Computed values

Calculations on Hf2NbBi in P4/mmm with PET-OMat-S (machine-learned potential) yield a bulk modulus of 113 GPa.
With r2SCAN, we obtain for tetragonal Au2Nb3 in No. 139 a room-temperature resistivity of 30 uOhm cm.
With vdW-DF-cx, we obtain for rhombohedral TiIn2ZnO6 in No. 146 (-3% uniaxial strain along [0001]) a strain energy of 5.226 meV/atom and a uniaxial stress (tension positive) of -4.526 GPa.
With Stillinger-Weber (force field), we obtain for rhombohedral Zn2Hg2CdSe5 in No. 160 a volume of 26 Å^3/atom.